At the r2SCAN+rVV10 level, Fm-3m TiN(100) on Fd-3m ZnAl2O4(100) shows a shortest nearest-neighbor distance across the interface of 1.83 Å and a dipole-induced potential shift at the interface of -2.56 eV.
According to r2SCAN+rVV10, InBO3(10-11) [R-3c] with a MoO2(100) [P4_2/mnm] overlayer has a shortest nearest-neighbor distance across the interface of 2.06 Å and a dipole-induced potential shift at the interface of 0.911 eV.
At the r2SCAN+rVV10 level, SrCN2(01-12) [R-3m] with an Au(110) [Fm-3m] overlayer shows a shortest nearest-neighbor distance across the interface of 2.32 Å and a dipole-induced potential shift at the interface of 1.72 eV.
At the r2SCAN+rVV10 level, Pm-3m MgAu(100) on I4/mcm Ba3SiO5(001) shows a shortest nearest-neighbor distance across the interface of 2.03 Å and a dipole-induced potential shift at the interface of 3.53 eV.
At the r2SCAN+rVV10 level, Ca3VN3(001) [Cmcm] with an YSi(001) [Cmcm] overlayer shows a shortest nearest-neighbor distance across the interface of 2.40 Å and a dipole-induced potential shift at the interface of 0.605 eV.
At the r2SCAN+rVV10 level, Im-3m Ta(100) on Pnma Ba3GeO(010) shows a shortest nearest-neighbor distance across the interface of 1.92 Å and a dipole-induced potential shift at the interface of 1.91 eV.
At the r2SCAN+rVV10 level, P4/mmm NbIr(101) on C2/m Ga2O3(100) shows a shortest nearest-neighbor distance across the interface of 2.14 Å and a dipole-induced potential shift at the interface of 0.0680 eV.
According to r2SCAN+rVV10, Cu2ZnSiS4(110) [Pmn2_1] with a NbC(100) [Fm-3m] overlayer has a shortest nearest-neighbor distance across the interface of 1.94 Å and a dipole-induced potential shift at the interface of -0.930 eV.
According to r2SCAN+rVV10, La2O2Se(01-11) [P-3m1] with an YP(100) [Fm-3m] overlayer has a shortest nearest-neighbor distance across the interface of 2.27 Å and a dipole-induced potential shift at the interface of 0.739 eV.
At the r2SCAN+rVV10 level, CuBr(100) [F-43m] with a MnPt(001) [P4/mmm] overlayer shows a shortest nearest-neighbor distance across the interface of 2.55 Å and a dipole-induced potential shift at the interface of -0.410 eV.
At the r2SCAN+rVV10 level, Bi2TeO6(010) [Cmce] with an Ir3Si(001) [I4/mcm] overlayer shows a shortest nearest-neighbor distance across the interface of 1.69 Å and a dipole-induced potential shift at the interface of -0.515 eV.
At the r2SCAN+rVV10 level, Lu2Sn2O7(110) [Fd-3m] with an Ag(110) [Fm-3m] overlayer shows a shortest nearest-neighbor distance across the interface of 2.35 Å and a dipole-induced potential shift at the interface of 0.00216 eV.
According to r2SCAN+rVV10, SrGeTeO6(11-22) [P312] with a Cu(111) [Fm-3m] overlayer, fit 2 has a shortest nearest-neighbor distance across the interface of 1.96 Å and a dipole-induced potential shift at the interface of -0.0281 eV.
According to r2SCAN+rVV10, Pm-3n Nb3Pt(100) on Pnma Sb2Se3(100) has a shortest nearest-neighbor distance across the interface of 2.46 Å and a dipole-induced potential shift at the interface of -0.535 eV.
At the r2SCAN+rVV10 level, Fm-3m Pt(110) on P63/mmc InGaO3(11-20), fit 2 shows a shortest nearest-neighbor distance across the interface of 2.12 Å and a dipole-induced potential shift at the interface of 1.10 eV.
According to r2SCAN+rVV10, SiC2N4(100) [Pn-3m] with an Au(100) [Fm-3m] overlayer has a shortest nearest-neighbor distance across the interface of 2.19 Å and a dipole-induced potential shift at the interface of -1.79 eV.